| formula | symmetry | method | bulk modulus B [GPa] |
|---|---|---|---|
| Sr3Pd7In2 | R-3m | r2SCAN | 87 |
| HgCa2As2 | Cmc21, no. 36 | r²SCAN+rVV10 | 48 |
| Ru2HfGa | P4/mmm | r2SCAN | 216 |
| VH2P3O10 | P21/c | r²SCAN+U | 33 |
| Ni2HfYAs2 | P63/mmc, no. 194 | r2SCAN | 138 |
| Ba4InSbO8 | Cmmm | r2SCAN | 105 |
| Ba4Cu3Ge20 | Pm-3n | r2SCAN | 65 |
| Ni9Mg2O13 | C2/m, no. 12 | r²SCAN+U | 185 |
| ZnCuLa | P-6m2, no. 187 | r2SCAN | 61 |
| Y2Ni4CuGa3 | P-4m2 | r2SCAN | 123 |
| Li13Si4 | Pbam, no. 55 | r2SCAN | 33 |
| yttrium orthotantalate (YTaO4) | P21/c, no. 14 | r2SCAN | 193 |